Computed values

When a (110)-oriented CsHgBrI2 surface (space group #11) (thickness t = 10.2 Å) is calculated with TASK, the calculated Eg^dir is 3.357 eV. When CaAuBi (space group F-43m) is calculated with vdW-DF-cx (remark: doubtful: it includes the strain energy of another functional's geometry), the enthalpy of formation is -0.73 eV per atom. When Ca3Mg4Y2 (space group #164) is calculated with r2SCAN+SOC, the calculated energy band gap is 0.00 eV. When Pd2AgSn (space group #123) is calculated with r²SCAN, the lattice parameter a is 4.001 angstrom and the unit cell dimension c is 8.433 angstrom. When Y6RuSb2 (space group #189) is calculated with PBEsol, the lowest optical-branch frequency at the BZ center (negative for an imaginary mode) is 56.44 cm⁻¹. We ran r²SCAN on a (11-20)-oriented SrAg2Zn surface (space group #166) (thickness t = 9.1 Å) and found that its average DOS within approximately ±0.2 eV of the Fermi level is 0.365 states/eV per atom. We ran BLYP on the Se_i^{0} defect in Ba2Se3 (space group #36) (Se-rich limit, 30-atom supercell) (remark: doubtful: it includes the strain energy of another functional's geometry) and found that its formation energy E_f is 0.53 eV. When Ti3Fe5RuGe3 (space group #44) is calculated with PBEsol, the arithmetic mean of the Voigt and Reuss shear moduli is 131.1 GPa, the E_Hill is 331.8 GPa, the maximum phonon frequency at Γ (simulation cell) is 322.4 cm⁻¹, the polycrystalline Poisson's ratio ν (Hill average) is 0.266, the polycrystalline longitudinal sound velocity is 6.936 km s⁻¹ and the S-wave velocity of the polycrystalline material is 3.917 km s⁻¹. We ran PBEsol on a (100)-oriented SrAg3Ga surface (space group #107) (thickness t = 9.4 Å) and found that its calculated energy band gap is 0.00 eV. When Sn substituting for As in ZrPt5As (space group P4/mmm) (1 in 4) is calculated with r2SCAN+D3(BJ), the ΔE_sub is -0.23 eV. When Ti2Pd2Ag (space group P4/mbm) is calculated with MACE-MPA-0 (machine-learned potential), the mean atomic volume is 16.6 Å^3/atom. We ran vdW-DF-cx on the Pb_Sb defect (site 1 of 2) in SnSb4Te7 (space group #164) (1 in every 12 substituted) (remark: doubtful: it includes the strain energy of another functional's geometry) and found that its ΔE_sub is -0.43 eV. We ran PBEsol on Ta3Sn (space group #223) and found that its enthalpy of formation is -0.09 eV per atom. When YScFe2CGe2 (space group Cm) is calculated with r²SCAN, the lattice parameter a is 10.45 angstrom, the length of lattice vector b is 3.886 angstrom and the unit cell dimension c is 6.646 angstrom. We ran r²SCAN on the As_In^{0} defect (site 8 of 8) in ordered InP0.125As0.375Sb0.5 (space group #6) (calculated in a cell of 32 atoms) and found that its mean outward relaxation of the nearest neighbours around the defect is -0.036 angstrom and its maximum host-atom displacement Δr_max is 0.080 angstrom. When a (001)-oriented SrPtH4 surface (space group #71) (thickness t = 3.5 Å) is calculated with HSE06, the geometric slab thickness excluding atomic radii is 2.349 angstrom and the smallest interatomic separation is 1.648 angstrom.